Computed values

At the r²SCAN level, CeAu4Bi in F-43m (remark: the magnetic order is undecided) shows a largest atomic magnetic moment of 1.08 Bohr magnetons, a magnetisation μ_0M of 0.00 T, a Fermi-level spin polarization magnitude of 0.0 % and an energy of the lowest non-ferromagnetic order relative to the ferromagnetic state of -2 meV per magnetic atom.
According to PBEsol+DMFT on the frontier bands at 600 K, paramagnetic, AlMoF₆ in C2/m (kelvin: 600) has a paramagnetic DMFT energy gap in a low-energy model of the frontier bands of 6.0 eV, a single-axis long-lived local moment of the paramagnetic phase with the frontier bands treated in DMFT of 3 Bohr magnetons and an instantaneous local moment √⟨m_z²⟩ from DMFT for the frontier bands of 2.99 Bohr magnetons.